Formula	Symmetry	System	Method	Mean density of states in a window of roughly ±0.4 eV centred on EF [states/eV per atom]	Spin polarisation of the electronic states near the Fermi level [%]	Largest single-site spin moment (m_max) [μ_B]
orthorhombic CrO2 (chromium(IV) oxide)	Pnma	S_{O} defect (site 2 of 2), 12.5% S	GGA-PBEsol	0.419	90.68	2.164